Simulation summary

## 2H-MoS2 (P63/mmc), interstitial K, in the growth that favours it most, with chemical potentials relative to the elements of -1.59 eV for K
r²SCAN+rVV10 with HSE06 band edges + a hydrogenic model with r²SCAN's band mass results
remark: a lower state may be missing; not converged with the cell's size; not checked against measurements
formation energy at the VBM for charge state 0: 3.09 eV

## a (111) superlattice of perovskite SrTiO3 and CaZrO3, 1 and 1 cation planes in turn, stress-free, space group Pc, pseudocubic axes a ≤ b ≤ c
LDA results
remark: the same calculation in r2SCAN+rVV10 missed its lab check; the cell is polar, so this may be a frozen ferroelectric's response; omits the quantum motion that keeps real SrTiO3 non-polar
soft-mode frequency ω_s in the a direction: 134 cm-1
wavenumber of the soft transverse optical phonon polarised along b: 197 cm-1
soft phonon frequency for polarization along c: 197 cm-1
relative weight of the soft mode in the phonon part of the permittivity (E ∥ a): 0.20
fraction of the b-axis ionic permittivity due to the soft mode: 0.26
relative weight of the soft mode in the phonon part of the permittivity (E ∥ c): 0.26

## reaction CO* → C* + O* on Al-terminated θ-CuAl2(001) precovered with 10.9 O per nm², slab area 1.46 × 10⁻¹⁴ cm² per cell
rev-vdW-DF2 results
remark: this method missed its lab check on clean surfaces' barriers; the surface itself rearranges; the layer rearranges into a higher form than its reference, and a lower one may exist; the layer has a lower arrangement that the search missed; the saddle has no imaginary mode on a rigid slab; may include a further rebuilding of the surface; the saddle is mainly another motion than the bond's breaking
reverse activation energy relative to the separately adsorbed products: 3.20 eV

## aluminium (Al) (Fm-3m), Li replacing Al at the coherent twin interface with (111) twin plane, ΔE = E(site) − E(bulk site)
PBEsol on rescaled r²SCAN geometries (VASP) results
remark: not checked against measurements
site energy at 0.0 Å from the fault center (hexagonal stacking): 0.040 eV
segregation energy in a cubic-stacked layer 2.3 Å from the fault centre: -0.022 eV

## CO2/TiN(100) adsorption system with a bare substrate, non-dissociative adsorption, θ = 0.86 nm⁻²
rev-vdW-DF2 results
minimum C-N distance between adsorbate C and surface N: 1.41 angstrom

## zinc-blende AlAs (F-43m), interstitial P, in the lowest form on its migration path
HSE06 results
remark: a rival form or path lies close; a doubtful electronic state; not checked against measurements
lowest principal value of the elastic dipole tensor for q = +1, E_F = E_VBM (positive = expansive): 4.4 eV
second-largest principal value of the elastic dipole tensor P_ij at q = +1 with the Fermi level at the valence band edge (positive sign for expansion): 8.2 eV
maximum principal elastic dipole, charge +1, E_F − E_VBM = 0 (positive for expansion): 17.0 eV

## Cl atom adsorbed on the Al/Ir-terminated (110) surface of IrAl
rev-vdW-DF2 results
nearest surface Ir distance from adsorbate Cl: 2.50 angstrom
nearest surface Al distance from adsorbate Cl: 2.56 angstrom

## loss of bromine from Al(N(CH3)2)2Br* to form Al(N(CH3)2)2* and Br* on aluminum-terminated Al3Ti(110)
optB88-vdW//rev-vdW-DF2 results
remark: the same calculation in rev-vdW-DF2 missed its lab check
energy barrier for the surface reaction from the adsorbed initial state: 0.34 eV
E_TS − E(gas-phase reactant): -2.54 eV